Simulation summary

We ran hybrid DFT (HSE06) on Mn on Ga's site in InGaZnO4 [P2/m] (Ga and Zn ordered in rows, charge 0, spin 2, about Cs symmetry, nucleus: Zn with 4 O at 1.97 to 2.03 Å, 3.13 Å from the atom with the most spin, mean of 2 alike) (remark: the isotropic part lacks core polarization) and found that its isotropic hyperfine coupling constant of ⁶⁷Zn is 1.90 MHz and its b(⁶⁷Zn) (hyperfine convention A∥ = a + 2b) is 0.18 MHz.

When the N_O–V_Zn pair in zincite (zinc monoxide) (charge 0, spin 1/2, about C1 symmetry, nucleus: Zn with 4 O at 1.93 to 2.07 Å, 2.9 Å from the atom with the most spin) is calculated with PBEsol on HSE06 geometries (remark: this charge is never the stable one; the isotropic part lacks core polarization), the isotropic hyperfine coupling constant of ⁶⁷Zn is 3.32 MHz and the b(⁶⁷Zn) (hyperfine convention A∥ = a + 2b) is 0.73 MHz.

We ran hybrid DFT (HSE06) on Zn_Si in elemental silicon-I (charge -1, spin 1/2, about Cs symmetry, nucleus: Zn with 4 Si at 2.35 to 2.50 Å, part of the defect, 2.5 Å from the atom with the most spin) (remark: the isotropic part lacks core polarization) and found that its isotropic hyperfine coupling constant of ⁶⁷Zn is -15.7 MHz and its b(⁶⁷Zn) (hyperfine convention A∥ = a + 2b) is 10.6 MHz.